Calculated properties

Within PBEsol, the band of the Si-H stretch of SiH bonded to three Si (mixed with the As-H stretch of AsH2 bonded to Si; 3 modes per cell) at the reacting site after the step AsH3(g) → AsH2* + H* (at two bonded surface atoms (bare Si and bare Si)) on otherwise H-covered Si(110) (1.3 nm² cell) (remark: the product may have lower forms) is found to have an avg. bond length (stretching bonds) of 1.508 Å.